Ba2ZrTiO6 (Fm-3m)
functional: DFT (PBE)
average electronic part of the relative permittivity: 5.638
n_∞ (orientational average): 2.374
optical anisotropy Δn (n_e − n_o): 0.000

LaScH4 (R-3m), neutral H monovacancy (VH) (4-fold site), 24-site supercell
functional: DFT (PBE)
D(E) averaged from about 0.4 eV below to about 0.4 eV above E_F: 0.376 states/eV per atom

Al5P3As2 (Cm), neutral P vacancy (site 3 of 3), 30-atom cell
functional: DFT (PBEsol)
remark: doubtful
total magnetic moment per cell: 0.334 μ_B
largest local spin magnetic moment μ_spin: 0.024 μ_B

Na4Fe2ZnCdAs4 (I-42m)
functional: DFT (PBEsol)
remark: not the ground state
heat of formation: -0.20 eV/atom